{"compound": "MgTiN2", "space_group": "R-3m", "system": "+1% biaxial strain in the (0001) plane", "method": "PBEsol", "elastic strain energy [meV atom⁻¹]": 3.115, "mean biaxial stress (tension positive) [GPa]": 5.361}
{"compound": "BiGaO3", "space_group": "Pcca", "system": "-2.4% uniaxial strain along [001]", "method": "PET-OMAD-S (machine-learned potential)", "elastic strain energy [meV atom⁻¹]": 1.506, "uniaxial stress (+ tensile, − compressive) [GPa]": -1.452}
{"compound": "alpha-quartz SiO2", "system": "+0.5% uniaxial strain along [0001]", "method": "GAM", "elastic strain energy [meV atom⁻¹]": 0.025, "uniaxial stress (+ tensile, − compressive) [GPa]": 0.531}
{"compound": "TeO2", "space_group": "Fdd2", "system": "+1% biaxial strain in the (001) plane", "method": "r2SCAN", "elastic strain energy [meV atom⁻¹]": 1.125, "mean biaxial stress (tension positive) [GPa]": 1.131}
{"compound": "HfZrNiS4", "space_group": "Cm", "system": "+1% biaxial strain in the (001) plane", "method": "PBEsol", "elastic strain energy [meV atom⁻¹]": 2.029, "mean biaxial stress (tension positive) [GPa]": 1.733}
{"compound": "SrCaNI", "space_group": "P-3m1", "system": "-0.5% biaxial strain in the (0001) plane", "method": "PBEsol", "elastic strain energy [meV atom⁻¹]": 0.460, "mean biaxial stress (tension positive) [GPa]": -0.620}
{"compound": "Ba3Sn2O7", "space_group": "Cmmm", "system": "+2% biaxial strain in the (001) plane", "method": "rigid-ion Morse (force field)", "elastic strain energy [meV atom⁻¹]": 7.437, "mean biaxial stress (tension positive) [GPa]": 3.766}
{"compound": "Ta2Si", "space_group": "I4/mcm", "system": "-1.5% biaxial strain in the (001) plane", "method": "PET-OMAD-S (machine-learned potential)", "elastic strain energy [meV atom⁻¹]": 6.621, "mean biaxial stress (tension positive) [GPa]": -4.547}
{"compound": "NbP2", "space_group": "C2/m", "system": "+1% biaxial strain in the (001) plane, other dimensions held", "method": "r2SCAN", "elastic strain energy [meV atom⁻¹]": 3.698, "mean biaxial stress (tension positive) [GPa]": 3.621}
{"compound": "CuBS2", "space_group": "I-42d", "system": "+3% biaxial strain in the (110) plane, other dimensions held", "method": "MS-PBEl", "elastic strain energy [meV atom⁻¹]": 19.50, "mean biaxial stress (tension positive) [GPa]": 7.478}
{"compound": "hexagonal CdS", "system": "+3% biaxial strain in the (0001) plane", "method": "r2SCAN", "elastic strain energy [meV atom⁻¹]": 12.18, "mean biaxial stress (tension positive) [GPa]": 2.640}
{"compound": "Ca2SnF8", "space_group": "C2/m", "system": "+2.25% shear strain between [010] and [001]", "method": "r2SCAN", "elastic strain energy [meV atom⁻¹]": 0.350, "stress in shear [GPa]": 0.360}
{"compound": "Ga2AlNP2", "space_group": "I-4m2", "system": "-3% uniaxial strain along [001]", "method": "PBEsol+D3(BJ)", "elastic strain energy [meV atom⁻¹]": 4.682, "uniaxial stress (+ tensile, − compressive) [GPa]": -2.809}
{"compound": "CaSn2", "space_group": "P-3m1", "system": "+4.5% uniaxial strain along [11-20]", "method": "PET-OMat-S (machine-learned potential)", "elastic strain energy [meV atom⁻¹]": 5.570, "uniaxial stress (+ tensile, − compressive) [GPa]": 1.143}
{"compound": "BeZnS2", "space_group": "P-4m2", "system": "+3% biaxial strain in the (001) plane, other dimensions held", "method": "rSCAN", "elastic strain energy [meV atom⁻¹]": 17.02, "mean biaxial stress (tension positive) [GPa]": 5.133}
{"compound": "Ti4Al3", "space_group": "P6/mmm", "system": "+3% shear strain between [1-100] and [0001]", "method": "EAM (force field)", "remark": "doubtful: it relaxed to a cell whose proportions differ from the given one's by over 8%", "elastic strain energy [meV atom⁻¹]": 1.478, "stress in shear [GPa]": 0.946}
{"compound": "BaZrO3", "space_group": "I4/mcm", "system": "+4.5% shear strain between [110] and [001]", "method": "PBEsol", "elastic strain energy [meV atom⁻¹]": 7.334, "stress in shear [GPa]": 3.714}
{"compound": "InAsS", "space_group": "P21/m", "system": "+1.6% uniaxial strain along [100]", "method": "BEEF-vdW", "elastic strain energy [meV atom⁻¹]": 0.208, "uniaxial stress (+ tensile, − compressive) [GPa]": 0.213}
{"compound": "Rb2LiBi", "space_group": "Cmcm", "system": "+2% biaxial strain in the (001) plane", "method": "PBEsol", "elastic strain energy [meV atom⁻¹]": 2.296, "mean biaxial stress (tension positive) [GPa]": 0.443}
{"compound": "α-AgGaO2", "space_group": "R-3m", "system": "+3% shear strain between [11-20] and [0001]", "method": "r2SCAN", "elastic strain energy [meV atom⁻¹]": 0.454, "stress in shear [GPa]": 0.409}
{"compound": "ordered In0.5Al0.5N", "space_group": "Pmn21", "system": "-1.6% uniaxial strain along [010]", "method": "r2SCAN", "elastic strain energy [meV atom⁻¹]": 2.613, "uniaxial stress (+ tensile, − compressive) [GPa]": -4.019}
{"compound": "ZnO", "space_group": "F-43m", "system": "+4.5% uniaxial strain along [001], other dimensions held", "method": "TM", "elastic strain energy [meV atom⁻¹]": 13.02, "uniaxial stress (+ tensile, − compressive) [GPa]": 7.299}
{"compound": "PtNiCuAl3", "space_group": "P3m1", "system": "+2.4% uniaxial strain along [1-100]", "method": "HSE06", "remark": "doubtful", "elastic strain energy [meV atom⁻¹]": 3.605}
{"compound": "zinc-blende BP", "space_group": "F-43m", "system": "+1.5% shear strain between [110] and [001]", "method": "AM05", "elastic strain energy [meV atom⁻¹]": 1.512, "stress in shear [GPa]": 2.739}